Q: What does non-spin-polarized r2SCAN+rVV10//rev-vdW-DF2 in VASP give for cyclo[C(CH2CO)CHCHCHCH]_ads → cyclo[C(CH2C)CHCHCHCH]_ads + O_ads at the iridium (100) surface (remark: the same calculation in rev-vdW-DF2 missed its lab check; these minima needn't be the lowest)?
A: The forward barrier height from the neighboring reactant-side minimum to the saddle point is 0.883 eV and the reverse barrier from the local minimum just after the transition state is 0.357 eV.

Task: estimate the non-spin-polarized r2SCAN+rVV10//rev-vdW-DF2 in VASP result for the reaction Me-amd* → CH3NC(CH3)NCH2* + H* on η2-CuAl(001) (Me-amd: N,N'-dimethylacetamidinate) (remark: the same calculation in rev-vdW-DF2 missed its lab check; these minima needn't be the lowest).
Answer: forward barrier height from the neighboring reactant-side minimum to the saddle point 1.758 eV and reverse barrier from the local minimum just after the transition state 0.886 eV

Task: estimate the non-spin-polarized r2SCAN+rVV10//rev-vdW-DF2 in VASP result for the reaction HF* → F* + H* on RuAl(110) (remark: the same calculation in rev-vdW-DF2 missed its lab check; these minima needn't be the lowest).
Answer: forward barrier height from the neighboring reactant-side minimum to the saddle point 0.179 eV and reverse barrier from the local minimum just after the transition state 1.732 eV

Task: estimate the non-spin-polarized r2SCAN+rVV10//rev-vdW-DF2 in VASP result for the reaction HfH(NH2)(Cp)* → HfH(Cp)* + NH2* on HfN(100) (remark: the same calculation in rev-vdW-DF2 missed its lab check; these minima needn't be the lowest).
Answer: forward barrier height from the neighboring reactant-side minimum to the saddle point 1.312 eV and reverse barrier from the local minimum just after the transition state 0.391 eV

Task: estimate the non-spin-polarized r2SCAN+rVV10//rev-vdW-DF2 in VASP result for the transfer of CH3 from Al(acac)(CH3)* to the surface, forming Al(acac)* and CH3*, on Pt(111) (acac: acetylacetonate) (remark: the same calculation in rev-vdW-DF2 missed its lab check; these minima needn't be the lowest).
Answer: forward barrier height from the neighboring reactant-side minimum to the saddle point 0.141 eV and reverse barrier from the local minimum just after the transition state 0.371 eV